| Compound | Space group | System | Functional | Remark | Result |
|---|---|---|---|---|---|
| ZrRuP | Pnma | As substituting for P, 25% As | PBEsol | - | density of states within about 0.4 eV of the Fermi level 0.558 states/eV per atom |
| ordered Hf0.5Ti0.5Ge | Amm2 | - | PBE+SOC | - | density of states within about 0.4 eV of the Fermi level 0.510 states/eV per atom |
| VNbCO | R3m | - | LDA | - | density of states within about 0.4 eV of the Fermi level 0.480 states/eV per atom |
| TaZrBa2O6 | Cmmm | Na replacing Ba (Na_{Ba}), site fraction 1/6 | vdW-DF-C09 | - | density of states within about 0.4 eV of the Fermi level 0.156 states/eV per atom |
| Nb2MoW3 | P3m1 | - | LDA | - | density of states within about 0.4 eV of the Fermi level 0.495 states/eV per atom; energy of mixing from NbMo2 and NbW2 in the P-3m1 structure 0.672 meV/atom |
| NiCoSi4 | R-3m | Ru replacing Co (Ru_{Co}), site fraction 1/4 | WC | - | density of states within about 0.4 eV of the Fermi level 0.231 states/eV per atom |
| NiCo4Fe5 | Cmmm | Mn replacing Fe (Mn_{Fe}) (next to 4 Co and 4 Ni), with 20% manganese | PBEsol | doubtful | density of states within about 0.4 eV of the Fermi level 0.829 states/eV per atom; spin polarisation near the Fermi level -51.39 %; net spin moment of the cell 21.8 μB; largest spin moment on one atom 3.166 μB |
| Heusler AlRu2Nb | - | - | r2SCAN | - | density of states within about 0.4 eV of the Fermi level 0.072 states/eV per atom |
| ordered Hf0.6Ti0.4N | R-3m | - | LDA | - | density of states within about 0.4 eV of the Fermi level 0.372 states/eV per atom |
| low-temperature orthorhombic CuLa2O4 | - | N replacing O (N_{O}) (6-fold site), with 12.5% nitrogen | PBE | - | density of states within about 0.4 eV of the Fermi level 0.285 states/eV per atom |
| TeSe | P4/mmm | - | rev-vdW-DF2 | - | density of states within about 0.4 eV of the Fermi level 0.618 states/eV per atom |
| HfZr3C3N | C2/m | - | PBE | - | density of states within about 0.4 eV of the Fermi level 0.202 states/eV per atom; energy of mixing from HfZr3N4 and HfZr3C4 in the I4/mmm structure -46.81 meV/atom |
| SrHfZnCd3Sb4 | Pm | - | PBE | - | density of states within about 0.4 eV of the Fermi level 0.366 states/eV per atom |
| PtCo6Mn | P4/mmm | Zn replacing Co (Zn_{Co}) (next to 8 Co and 4 Mn), with 8.33% zinc | PW91 | - | density of states within about 0.4 eV of the Fermi level 1.329 states/eV per atom; spin polarisation near the Fermi level -26.71 %; net spin moment of the cell 22.02 μB; largest spin moment on one atom 2.571 μB |
| SnGe9 | R3m | - | r²SCAN+SOC | - | density of states within about 0.4 eV of the Fermi level 0.046 states/eV per atom |
| PdTi3Si4 | Pm | Bi replacing Si (Bi_{Si}) (site 4 of 4), with 25% bismuth | LDA | - | density of states within about 0.4 eV of the Fermi level 0.544 states/eV per atom |
| vacancy-ordered double perovskite OsK2Br6 | - | Cl replacing Br (Cl_{Br}), site fraction 1/24 | SCAN | - | density of states within about 0.4 eV of the Fermi level 0.251 states/eV per atom; spin polarisation near the Fermi level -83.10 %; net spin moment of the cell 7.983 μB; largest spin moment on one atom 1.527 μB |
| ThRhGa | P-62m | Zr substituting for Th, 11.1% Zr | PBEsol | - | density of states within about 0.4 eV of the Fermi level 0.653 states/eV per atom |
| CsCl-type CuSc | - | - | PBEsol | - | density of states within about 0.4 eV of the Fermi level 0.812 states/eV per atom |
| Ni3CoSi2 | Pmc21 | Sb replacing Si (Sb_{Si}) (next to 4 Co and 6 Ni), site fraction 1/8 | rSCAN | - | density of states within about 0.4 eV of the Fermi level 0.480 states/eV per atom |
| Pd5Ca | P6/mmm | - | r²SCAN+SOC | - | density of states within about 0.4 eV of the Fermi level 0.763 states/eV per atom |
| NbWS2Se2 | P-6m2 | Sb substituting for S, 1 in 8 | GFN1-xTB (tight binding) | doubtful: it relaxed to a cell whose proportions differ from the given one's by over 8% | density of states within about 0.4 eV of the Fermi level 0.456 states/eV per atom |
| WPdSi | Pnma | - | PBE | - | density of states within about 0.4 eV of the Fermi level 0.524 states/eV per atom |
| NbC | I4/mmm | neutral B at an interstitial site (B_{i}), +1.6% biaxial strain in the (001) plane, 32-atom supercell | PBE | - | density of states within about 0.4 eV of the Fermi level 0.357 states/eV per atom |
| Ta2WC3 | P21/m | - | r²SCAN+SOC | - | density of states within about 0.4 eV of the Fermi level 0.372 states/eV per atom |
| ullmannite-type NiSbSe | - | neutral vacant Sb site (Va_{Sb}), 24-atom host supercell | PBE | - | density of states within about 0.4 eV of the Fermi level 0.524 states/eV per atom |
| Fe | Fm-3m | - | PBE | doubtful | density of states within about 0.4 eV of the Fermi level 1.624 states/eV per atom |
| Ge2PbC3 | P3m1 | neutral C vacancy (site 2 of 3), 24-atom cell | TPSS | - | density of states within about 0.4 eV of the Fermi level 0.210 states/eV per atom |
| Co2CsAs2 | I4/mmm | - | PBEsol | - | density of states within about 0.4 eV of the Fermi level 0.545 states/eV per atom |
| Si7C | P-43m | - | LDA | - | density of states within about 0.4 eV of the Fermi level 0.082 states/eV per atom; energy of mixing from C and Si in the Fd-3m structure 178.3 meV/atom |
| WMoN2 | P3m1 | - | PBEsol | doubtful: the average over energy may be far from the value at the Fermi level itself, and can even change the other way | density of states within about 0.4 eV of the Fermi level 0.671 states/eV per atom |
| InSbSe3 | - | sheet | LDA | - | density of states within about 0.4 eV of the Fermi level 0.201 states/eV per atom |